Formula, Symmetry, System, Theory, Result, lab value
monoclinic Pb-Sn compound PbSn2, C2/m, -, r²SCAN, density 6.55 g cm⁻³; ΔE vs. competing phases 83 meV atom⁻¹; cohesive energy 3.03 eV atom⁻¹; Fermi-level density of states 0.11 per eV per atom, -
rhombohedral KPF6, R-3, -, r²SCAN, density 2.95 g cm⁻³; ΔE vs. competing phases -194 meV atom⁻¹; cohesive energy 4.21 eV atom⁻¹, "KPF6 (α, cubic, Pa-3): density = 2.591 g/cm³"
LiHfPtAl, F-43m, -, r²SCAN, density 10.52 g cm⁻³; ΔE vs. competing phases 323 meV atom⁻¹; cohesive energy 4.95 eV atom⁻¹; Fermi-level density of states 0.45 per eV per atom, -
monoclinic WSi2O7, P21, -, r2SCAN+rVV10, density 4.64 g cm⁻³; ΔE vs. competing phases 29 meV atom⁻¹; cohesive energy 6.53 eV atom⁻¹, -
Na2FeI4, Amm2, -, r2SCAN+U+rVV10, density 4.27 g cm⁻³; ΔE vs. competing phases 92 meV atom⁻¹, -
tetragonal yttrium indium titanium oxide YInTiO5, P-4m2, -, r²SCAN, density 5.65 g cm⁻³; ΔE vs. competing phases 87 meV atom⁻¹; cohesive energy 6.18 eV atom⁻¹, -
monoclinic VO2F, P21/m, without spin polarization, r2SCAN+U, density 3.38 g cm⁻³, -
orthorhombic Mg-Au-Al compound MgAu3Al5, Imm2, -, r²SCAN, density 7.46 g cm⁻³; ΔE vs. competing phases 18 meV atom⁻¹; cohesive energy 3.80 eV atom⁻¹; Fermi-level density of states 0.32 per eV per atom, -
triclinic Ga2CuSi2N5, P1, -, r²SCAN, density 5.27 g cm⁻³; ΔE vs. competing phases 93 meV atom⁻¹; cohesive energy 5.05 eV atom⁻¹, -
tetragonal strontium titanium niobium nitride SrTiNb2N5, P4/nbm, -, r²SCAN, density 5.68 g cm⁻³; ΔE vs. competing phases 105 meV atom⁻¹; cohesive energy 6.06 eV atom⁻¹; Fermi-level density of states 0.38 per eV per atom, -
tetragonal Ni-Be compound NiBe2, P4/mmm, -, r²SCAN, density 5.03 g cm⁻³; cohesive energy 4.39 eV atom⁻¹; Fermi-level density of states 0.238 per eV per atom, -
monoclinic V-Al-Bi compound V3AlBi, Pm, -, r2SCAN+rVV10, density 7.29 g cm⁻³; ΔE vs. competing phases 75 meV atom⁻¹; cohesive energy 4.36 eV atom⁻¹; Fermi-level density of states 0.23 per eV per atom, -